Computed values

Q: What does r2SCAN meta-GGA give for single-layer Ga₂Te₃ with an α-In₂Se₃-type structure (relaxed starting from the polar arrangement, bottom metal 4-fold, top metal 6-fold coordinated) (remark: not checked against measurements; the polar form is unstable; another form is lower than the polar one)?
A: The valence band maximum relative to the vacuum above is -5.387 eV and the conduction band minimum relative to the vacuum above is -4.939 eV.